First-principles data

Compound  Symmetry  Case  Method  Average volume per atom [Å3/atom]
Al3Ga2P2Sb3  R3m  at a pressure of 1.5 GPa  r2SCAN+SOC  24.9